Calculated properties

crystal	space group	functional	result
CuScSe2	C2/m, monoclinic	r²SCAN	total magnetic moment per atom 0.0 μB/atom
InI3	P-3	r²SCAN	atomic volume 40 Å³/atom